DFT results

Task: estimate the MACE-MPA-0 (machine-learned potential) result for CuDyPb (F-43m).
Answer: volume 23.6 Å³/atom

Task: estimate the B3PW91 result for CTe2 (P42/mnm) (at 0.5 GPa).
Answer: calculated smallest direct gap 2.673 eV